compound & symmetry & system & functional & result \\
\hline
tetragonal InPS$_{4}$ & #82 & - & an optimally tuned hybrid (PBE-based) & optimally tuned short-range exact-exchange fraction 29.4 %; WF spread Ω for the orbital used to tune the hybrid 1.99 Å² \\
trigonal Ag$_{3}$PO$_{4}$ & #164 & permittivity: HSE06 & an optimally tuned hybrid (PBE-based, from HSE06's permittivity) & optimally tuned short-range exact-exchange fraction 37.0 %; WF spread Ω for the orbital used to tune the hybrid 1.03 Å² \\
orthorhombic CdAsP & #24 & - & an optimally tuned hybrid (PBE-based) & optimally tuned short-range exact-exchange fraction 23.2 % \\
tetragonal CaBeAsF & #129 & - & an optimally tuned hybrid (PBE-based) & optimally tuned short-range exact-exchange fraction 28.2 %; WF spread Ω for the orbital used to tune the hybrid 2.91 Å² \\